Calculated properties

Calculations on Ca2VO4 in I4/mmm with r²SCAN+U yield a mean atomic volume of 12 Å³ per atom.